Simulation summary

transition-state theory with Eckart tunneling on ωB97M-V//ωB97X-D3(BJ) gives the gas-phase protolysis Ta(NH2)2I3 + NH3 → Ta(NH2)3I2 + HI (remark: this method missed its lab check on rates) a log10 rate constant (cm3 molecule-1 s-1, 100 °C, high-P limit) of -17.0, a log10 rate constant (cm3 molecule-1 s-1, 200 °C, high-P limit) of -16.3, a log10 rate constant (cm3 molecule-1 s-1, 300 °C, high-P limit) of -15.8 and a log10 rate constant (cm3 molecule-1 s-1, 400 °C, high-P limit) of -15.4.
transition-state theory with Eckart tunneling on PW6B95-D3(BJ)//ωB97X-D3(BJ) (ωB97X-V for some structures) gives the gas-phase ligand-exchange reaction WH2(O)F2 + SiH4 → WH3(O)F + SiH3F (remark: not checked against measurements) a log10 rate constant (cm3 molecule-1 s-1, 100 °C, high-P limit) of -18.6, a log10 rate constant (cm3 molecule-1 s-1, 200 °C, high-P limit) of -17.5, a log10 rate constant (cm3 molecule-1 s-1, 300 °C, high-P limit) of -16.8 and a log10 rate constant (cm3 molecule-1 s-1, 400 °C, high-P limit) of -16.2.
transition-state theory with Eckart tunneling on ωB97M-V//ωB97X-D3(BJ) predicts that the gas-phase abstraction HfI4 + SiCl3 → HfI3 + SiCl3I (remark: not checked against measurements; part of the path wasn't followed, so the barrier may be higher; strong spin-orbit coupling is left out) has a log10 rate constant (cm3 molecule-1 s-1, 100 °C, high-P limit) of -17.7, a log10 rate constant (cm3 molecule-1 s-1, 200 °C, high-P limit) of -17.1, a log10 rate constant (cm3 molecule-1 s-1, 300 °C, high-P limit) of -16.6 and a log10 rate constant (cm3 molecule-1 s-1, 400 °C, high-P limit) of -16.3.
transition-state theory with Eckart tunneling on ωB97M-V//ωB97X-D3(BJ) gives the gas-phase oxidative addition IrH(PF3)3 + SiH2Cl2 → IrH(SiH2Cl)Cl(PF3)3 (remark: this method missed its lab check on rates; may be far slower at low pressure) a log10 rate constant (cm3 molecule-1 s-1, 100 °C, high-P limit) of -18.6, a log10 rate constant (cm3 molecule-1 s-1, 200 °C, high-P limit) of -18.2, a log10 rate constant (cm3 molecule-1 s-1, 300 °C, high-P limit) of -17.8 and a log10 rate constant (cm3 molecule-1 s-1, 400 °C, high-P limit) of -17.6.
transition-state theory with Eckart tunneling on PBE0-D3(BJ)//ωB97X-D3(BJ) gives the homogeneous gas-phase protolytic reaction between Pt(CH3)(NH2)(CO)2 and NH3 producing Pt(NH2)2(CO)2 and CH4 (remark: the same calculation in ωB97M-V missed its lab check on rates) a log10 rate constant (cm3 molecule-1 s-1, 100 °C, high-P limit) of -40.7, a log10 rate constant (cm3 molecule-1 s-1, 200 °C, high-P limit) of -35.1, a log10 rate constant (cm3 molecule-1 s-1, 300 °C, high-P limit) of -31.3 and a log10 rate constant (cm3 molecule-1 s-1, 400 °C, high-P limit) of -28.6.
transition-state theory with Eckart tunneling on PW6B95-D3(BJ)//ωB97X-D3(BJ) gives the gas-phase ligand exchange Mo(CH2CHCH2)Cp(CO)2 + Al(C2H5)3 → Mo(C2H5)Cp(CO)2 + Al(CH2CHCH2)(C2H5)2 (remark: not checked against measurements) a log10 rate constant (cm3 molecule-1 s-1, 100 °C, high-P limit) of -30.3, a log10 rate constant (cm3 molecule-1 s-1, 200 °C, high-P limit) of -27.2, a log10 rate constant (cm3 molecule-1 s-1, 300 °C, high-P limit) of -25.2 and a log10 rate constant (cm3 molecule-1 s-1, 400 °C, high-P limit) of -23.8.
transition-state theory with Eckart tunneling on r2SCAN-D4//ωB97X-D3(BJ) predicts that the gas-phase ligand exchange GeH3CH2CH3 + Zn(C2H5)2 → GeH2(CH2CH3)2 + ZnH(C2H5) (remark: not checked against measurements) has a log10 rate constant (cm3 molecule-1 s-1, 100 °C, high-P limit) of -33.4, a log10 rate constant (cm3 molecule-1 s-1, 200 °C, high-P limit) of -29.7, a log10 rate constant (cm3 molecule-1 s-1, 300 °C, high-P limit) of -27.3 and a log10 rate constant (cm3 molecule-1 s-1, 400 °C, high-P limit) of -25.5.
transition-state theory with Eckart tunneling on PW6B95-D3(BJ)//ωB97X-D3(BJ) gives the gas-phase protolysis MoCl4 + PH3 → Mo(PH2)Cl3 + HCl (remark: the same calculation in ωB97M-V missed its lab check on rates) a log10 rate constant (cm3 molecule-1 s-1, 100 °C, high-P limit) of -25.5, a log10 rate constant (cm3 molecule-1 s-1, 200 °C, high-P limit) of -22.9, a log10 rate constant (cm3 molecule-1 s-1, 300 °C, high-P limit) of -21.1 and a log10 rate constant (cm3 molecule-1 s-1, 400 °C, high-P limit) of -19.8.
transition-state theory with Eckart tunneling on PBE0-D3(BJ)//ωB97X-D3(BJ) predicts that the gas-phase ligand-exchange reaction WH(CH3)5 + AlH3 → WH2(CH3)4 + AlH2(CH3) (remark: not checked against measurements; in ωB97M-V at 300 °C it's limited by collisions, so only an upper bound; overstated, as the saddle lies below the reactants; the pair may be trapped as a complex) has a log10 rate constant (cm3 molecule-1 s-1, 100 °C, high-P limit) of -9.4, a log10 rate constant (cm3 molecule-1 s-1, 200 °C, high-P limit) of -9.3, a log10 rate constant (cm3 molecule-1 s-1, 300 °C, high-P limit) of -9.3 and a log10 rate constant (cm3 molecule-1 s-1, 400 °C, high-P limit) of -9.2.
transition-state theory with Eckart tunneling on PBE0-D3(BJ)//ωB97X-D3(BJ) gives the homogeneous gas reaction IrCl(CO)3 + SiH3 → Ir(CO)3 + SiH3Cl (abstraction route) (remark: not checked against measurements; in ωB97M-V at 300 °C it's limited by collisions, so only an upper bound; overstated, as the saddle lies below the reactants; strong spin-orbit coupling is left out) a log10 rate constant (cm3 molecule-1 s-1, 100 °C, high-P limit) of -9.4, a log10 rate constant (cm3 molecule-1 s-1, 200 °C, high-P limit) of -9.3, a log10 rate constant (cm3 molecule-1 s-1, 300 °C, high-P limit) of -9.3 and a log10 rate constant (cm3 molecule-1 s-1, 400 °C, high-P limit) of -9.5.
transition-state theory with Eckart tunneling on r2SCAN-D4//ωB97X-D3(BJ) predicts that the homogeneous gas-phase protolytic reaction between SiCl(CH3)3 and CH3CH2OH producing Si(CH3)3(OCH2CH3) and HCl (remark: the same calculation in ωB97M-V missed its lab check on rates) has a log10 rate constant (cm3 molecule-1 s-1, 100 °C, high-P limit) of -27.9, a log10 rate constant (cm3 molecule-1 s-1, 200 °C, high-P limit) of -25.2, a log10 rate constant (cm3 molecule-1 s-1, 300 °C, high-P limit) of -23.5 and a log10 rate constant (cm3 molecule-1 s-1, 400 °C, high-P limit) of -22.2.
transition-state theory with Eckart tunneling on ωB97M-V//ωB97X-D3(BJ) predicts that the gas-phase insertion Ti(CH3)2Cp2 + SiCl2 → Ti(SiCl2CH3)(CH3)Cp2 (remark: this method missed its lab check on rates; overstated, as the saddle lies below the reactants; may be far slower at low pressure) has a log10 rate constant (cm3 molecule-1 s-1, 100 °C, high-P limit) of -13.7, a log10 rate constant (cm3 molecule-1 s-1, 200 °C, high-P limit) of -14.1, a log10 rate constant (cm3 molecule-1 s-1, 300 °C, high-P limit) of -14.3 and a log10 rate constant (cm3 molecule-1 s-1, 400 °C, high-P limit) of -14.4.
transition-state theory with Eckart tunneling on PBE0-D3(BJ)//ωB97X-D3(BJ) gives the gas-phase abstraction Ru(acac)3 + OH → Ru(CH3C(O)CHC(CH2)O)(acac)2 + H2O (acac: acetylacetonate) (remark: not checked against measurements; overstated, as the saddle lies below the reactants) a log10 rate constant (cm3 molecule-1 s-1, 100 °C, high-P limit) of -10.6, a log10 rate constant (cm3 molecule-1 s-1, 200 °C, high-P limit) of -11.2, a log10 rate constant (cm3 molecule-1 s-1, 300 °C, high-P limit) of -11.6 and a log10 rate constant (cm3 molecule-1 s-1, 400 °C, high-P limit) of -11.8.
transition-state theory with Eckart tunneling on ωB97M-V//ωB97X-D3(BJ) predicts that the gas-phase protolysis TaH3Cp2 + HCOOH → TaH2(HCOO)Cp2 + H2 (remark: this method missed its lab check on rates) has a log10 rate constant (cm3 molecule-1 s-1, 100 °C, high-P limit) of -27.9, a log10 rate constant (cm3 molecule-1 s-1, 200 °C, high-P limit) of -25.1, a log10 rate constant (cm3 molecule-1 s-1, 300 °C, high-P limit) of -23.2 and a log10 rate constant (cm3 molecule-1 s-1, 400 °C, high-P limit) of -21.8.
transition-state theory with Eckart tunneling on PW6B95-D3(BJ)//ωB97X-D3(BJ) gives the gas-phase protolysis MoHCp2I + HI → MoCp2I2 + H2 (remark: the same calculation in ωB97M-V missed its lab check on rates) a log10 rate constant (cm3 molecule-1 s-1, 100 °C, high-P limit) of -24.8, a log10 rate constant (cm3 molecule-1 s-1, 200 °C, high-P limit) of -22.3, a log10 rate constant (cm3 molecule-1 s-1, 300 °C, high-P limit) of -20.6 and a log10 rate constant (cm3 molecule-1 s-1, 400 °C, high-P limit) of -19.4.
transition-state theory with Eckart tunneling on ωB97M-V//ωB97X-D3(BJ) predicts that the gas-phase ligand exchange TaI5 + GeH4 → TaHI4 + GeH3I (remark: not checked against measurements) has a log10 rate constant (cm3 molecule-1 s-1, 100 °C, high-P limit) of -23.8, a log10 rate constant (cm3 molecule-1 s-1, 200 °C, high-P limit) of -21.6, a log10 rate constant (cm3 molecule-1 s-1, 300 °C, high-P limit) of -20.1 and a log10 rate constant (cm3 molecule-1 s-1, 400 °C, high-P limit) of -19.1.
transition-state theory with Eckart tunneling on PBE0-D3(BJ)//ωB97X-D3(BJ) predicts that the homogeneous gas-phase protolytic reaction between W(NH2)2F4 and NH3 producing W(NH2)3F3 and HF (remark: the same calculation in ωB97M-V missed its lab check on rates) has a log10 rate constant (cm3 molecule-1 s-1, 100 °C, high-P limit) of -24.4, a log10 rate constant (cm3 molecule-1 s-1, 200 °C, high-P limit) of -22.3, a log10 rate constant (cm3 molecule-1 s-1, 300 °C, high-P limit) of -20.9 and a log10 rate constant (cm3 molecule-1 s-1, 400 °C, high-P limit) of -19.9.
transition-state theory with Eckart tunneling on ωB97M-V//ωB97X-D3(BJ) gives the gas-phase ligand-exchange reaction SnCl4 + GeH4 → SnHCl3 + GeH3Cl (remark: not checked against measurements) a log10 rate constant (cm3 molecule-1 s-1, 100 °C, high-P limit) of -33.3, a log10 rate constant (cm3 molecule-1 s-1, 200 °C, high-P limit) of -28.9, a log10 rate constant (cm3 molecule-1 s-1, 300 °C, high-P limit) of -26.0 and a log10 rate constant (cm3 molecule-1 s-1, 400 °C, high-P limit) of -24.0.
transition-state theory with Eckart tunneling on PW6B95-D3(BJ)//ωB97X-D3(BJ) predicts that the homogeneous gas-phase protolytic reaction between SiCl2(NH2)2 and NH3 producing SiCl(NH2)3 and HCl (remark: the same calculation in ωB97M-V missed its lab check on rates) has a log10 rate constant (cm3 molecule-1 s-1, 100 °C, high-P limit) of -15.8, a log10 rate constant (cm3 molecule-1 s-1, 200 °C, high-P limit) of -15.4, a log10 rate constant (cm3 molecule-1 s-1, 300 °C, high-P limit) of -15.1 and a log10 rate constant (cm3 molecule-1 s-1, 400 °C, high-P limit) of -14.9.
transition-state theory with Eckart tunneling on PW6B95-D3(BJ)//ωB97X-D3(BJ) gives the gas-phase ligand-exchange reaction WCl6 + AlH(CH3)2 → WHCl5 + Al(CH3)2Cl (remark: not checked against measurements) a log10 rate constant (cm3 molecule-1 s-1, 400 °C, high-P limit) of -15.1.
transition-state theory with Eckart tunneling on r2SCAN-D4//ωB97X-D3(BJ) predicts that the gas-phase oxidative-addition pathway from Pt(CH3)2(CO)2 + CH3CH2I to Pt(C2H5)(CH3)2I(CO)2 (remark: the same calculation in ωB97M-V missed its lab check on rates; may be far slower at low pressure; backside and radical paths weren't searched) has a log10 rate constant (cm3 molecule-1 s-1, 100 °C, high-P limit) of -41.0, a log10 rate constant (cm3 molecule-1 s-1, 200 °C, high-P limit) of -35.5, a log10 rate constant (cm3 molecule-1 s-1, 300 °C, high-P limit) of -31.9 and a log10 rate constant (cm3 molecule-1 s-1, 400 °C, high-P limit) of -29.4.
transition-state theory with Eckart tunneling on PW6B95-D3(BJ)//ωB97X-D3(BJ) gives the gas-phase ligand-exchange reaction MoHCl3 + SiH4 → MoH2Cl2 + SiH3Cl (remark: not checked against measurements) a log10 rate constant (cm3 molecule-1 s-1, 100 °C, high-P limit) of -25.3, a log10 rate constant (cm3 molecule-1 s-1, 200 °C, high-P limit) of -22.7, a log10 rate constant (cm3 molecule-1 s-1, 300 °C, high-P limit) of -21.0 and a log10 rate constant (cm3 molecule-1 s-1, 400 °C, high-P limit) of -19.7.
transition-state theory with Eckart tunneling on PW6B95-D3(BJ)//ωB97X-D3(BJ) predicts that the gas-phase ligand exchange MoO2(acac)2 + Al(CH3)2Cl → MoO2(acac)Cl + Al(acac)(CH3)2 (acac: acetylacetonate) (remark: not checked against measurements; overstated, as the saddle lies below the reactants) has a log10 rate constant (cm3 molecule-1 s-1, 100 °C, high-P limit) of -9.6, a log10 rate constant (cm3 molecule-1 s-1, 200 °C, high-P limit) of -9.6, a log10 rate constant (cm3 molecule-1 s-1, 300 °C, high-P limit) of -9.9 and a log10 rate constant (cm3 molecule-1 s-1, 400 °C, high-P limit) of -10.7.
transition-state theory with Eckart tunneling on ωB97M-V//ωB97X-D3(BJ) gives the gas-phase protolysis Mo(OH)3F3 + H2O → Mo(OH)4F2 + HF (remark: this method missed its lab check on rates) a log10 rate constant (cm3 molecule-1 s-1, 100 °C, high-P limit) of -20.4, a log10 rate constant (cm3 molecule-1 s-1, 200 °C, high-P limit) of -19.1, a log10 rate constant (cm3 molecule-1 s-1, 300 °C, high-P limit) of -18.2 and a log10 rate constant (cm3 molecule-1 s-1, 400 °C, high-P limit) of -17.6.